First-principles data

| Crystal | Case | Method | Remark | XPS chemical shift of Hf 4f7/2 from the substrate component [eV] |
|---|---|---|---|---|
| amorphous HfO2 with 6.7 OH per nm² | surface Hf atom (bonded to 5 O, and to O of the adsorbate; 2.4 Å below the adsorbate-free surface's top heavy atom) beside reacted HCHO (turned into CH3O2 (with OH from the slab, on Hf)), coverage 0.84 per nm² | PBEsol ΔSCF on r2SCAN+rVV10 geometries | its lab check passed, but had no case like this; one small patch, and a learned potential made the glass; other products may be lower; less sure for a transition metal in a compound | 0.34 |